When Cu₃MnO₄ (space group Pnnm) is calculated with r2SCAN meta-GGA (remark: the magnetic order is undecided), the net magnetic moment μ is 0.25 μB per atom.

We ran r2SCAN meta-GGA on LuPdGe (space group Imm2) and found that its net magnetic moment μ is 0.00 μB per atom.

We ran HSE06 hybrid DFT on RbLuTa2O7 (space group I-4m2) and found that its net magnetic moment μ is 0.00 μB per atom.

When AgAlSiO₄ (space group R-3m) is calculated with r2SCAN+rVV10, the net magnetic moment μ is 0.00 μB per atom.

When MnAs (space group P63/mmc) is calculated with r2SCAN meta-GGA, the net magnetic moment μ is 2.00 μB per atom. In the lab, MnAs (NiAs type, P63/mmc) shows a saturation moment per atom of 1.7 μB.

When VRe₂B (space group Cmcm) is calculated with r2SCAN meta-GGA, the net magnetic moment μ is 0.00 μB per atom.

We ran r2SCAN meta-GGA on PbYVWO₈ (space group I-4) and found that its net magnetic moment μ is 0.00 μB per atom.

We ran r2SCAN meta-GGA on ScCu₄Au (space group P6₃mc) and found that its net magnetic moment μ is 0.00 μB per atom.

When LiMnNiGe (space group F-43m) is calculated with r2SCAN meta-GGA, the net magnetic moment μ is 1.00 μB per atom.

We ran DFT (PBE) on Tm2MgS4 (space group Fd-3m) (remark: 4f moments left out) and found that its net magnetic moment μ is 0.00 μB per atom.

We ran r2SCAN+U on cesium chromium trichloride (space group Cc) and found that its net magnetic moment μ is 0.00 μB per atom.

We ran r2SCAN meta-GGA on Sc₂ZnGe (space group Fm-3m) and found that its net magnetic moment μ is 0.00 μB per atom.

When potassium germanide (space group C2/c) is calculated with r2SCAN meta-GGA, the net magnetic moment μ is 0.00 μB per atom.

We ran r2SCAN meta-GGA on rubidium dihydrogen phosphate (space group P2₁) and found that its net magnetic moment μ is 0.00 μB per atom.

When La₂NiOsO₆ (space group P2₁/c) is calculated with DFT (PBE), the net magnetic moment μ is 0.00 μB per atom.

When Ta₂GaC MAX phase is calculated with DFT (PBE), the net magnetic moment μ is 0.00 μB per atom.